Computed values

Within MACE-MPA-0 (machine-learned potential), a neutral H interstitial defect in Pu2O2S (plutonium(III) oxysulfide) (P-3m1) (30-atom cell, from the pure elements) is found to have a formation energy of 0.2 eV.

A neutral Si-on-Ge antisite defect (next to 4 Ge, 5 Pd and 1 Zr) in Pd3ZrGe3Si (Pm) (32-atom cell, from the pure elements) was studied in PBEsol, where its formation energy equals -0.2 eV.

Within r2SCAN, a neutral Al-on-Y antisite defect in AlGa2YN4 (Pmm2) (32-atom cell, from the pure elements) is found to have a formation energy of 0.0 eV.

Within PET-OMat-S (machine-learned potential), a neutral S vacancy (site 4 of 6) in a sheet of TiSnS3Se (36-atom cell, from the pure elements) is found to have a formation energy of 1.1 eV.

A neutral F vacancy defect in WPO4F (C2/c) (28-atom cell, from the pure elements) was studied in HSE06 (remark: doubtful: it includes the strain energy of another functional's geometry), where its formation energy equals 1.5 eV.

Within PBEsol, a neutral Ni vacancy (site 1 of 4) in Mg3HfNi8 (Cm) (36-atom cell, from the pure elements) is found to have a formation energy of 1.8 eV.

Within PBEsol+SOC, a neutral Al vacancy in ZrGaAl2 (I4/mmm) (36-atom cell, from the pure elements) is found to have a formation energy of 2.7 eV.

A neutral Br vacancy defect (next to 1 Cd and 2 V) in a sheet of CdV2Br6 (27-atom cell, from the pure elements) was studied in r²SCAN+rVV10 (remark: not the ground state), where its formation energy equals 4.0 eV.